First-principles data

Rh₂As₂SeS (space group Pm) by MACE-MPA-0+D3(BJ) (machine-learned potential) => highest zone-centre vibration of the computed cell 312.8 cm⁻¹, energy of mixing from RhAsS and RhAsSe in the Pmn21 structure 11.04 meV/atom
Pb5CdS6 (space group C2/m) by PET-OMAD-S (machine-learned potential) => lowest optical phonon at the zone centre (negative if imaginary) 44.23 cm⁻¹
Mg4S2SeTe (space group Pm) by HSE06 hybrid DFT => calculated band gap 2.88 eV
anticotunnite Li₂S, -1.5% equibiaxial strain in (100), other strain components zero by HSE06 hybrid DFT => calculated smallest direct gap 5.140 eV